Computed values

## amorphous InGaZnO4 (a-InGaZnO4), Zn atom (bonded to 4 O; 2.64 Å from the defect) at an O vacancy (charge +2; the missing O was bonded to 1 Ga and 2 Zn; nearest metals Zn at 2.6 Å, Zn at 2.8 Å, Zn at 2.9 Å, Ga at 2.9 Å and Ga at 3.5 Å)
r2SCAN results
remark: not checked against measurements; a learned potential made the glass; without the cell's charged background, about 0.2 eV higher per unit of positive charge; with the core hole its sign may differ
Zn 1s binding energy shift in the initial-state approximation, relative to the Zn mean in the pristine film: 0.75 eV
ΔE_B(Zn 1s, initial state) with respect to the same site in the defect-free cell: 0.37 eV

## amorphous 3:1:2 indium-gallium-zinc oxide, O atom (bonded to 3 In at 2.02 to 2.23 Å), defect-free, melt-quenched sample 6
HSE06 on r2SCAN geometries results
remark: such values missed their lab check; a learned potential made the glass
C_Q (e²qQ/h) of ¹⁷O: 4.52 MHz